First-principles data

When beta-Si3N4 (P6_3/m, hexagonal) (initially P63/m) is calculated with PBE (remark: doubtful: it includes the strain energy of another functional's geometry), the relative energy vs. the P31c polymorph is -0.01 meV per atom.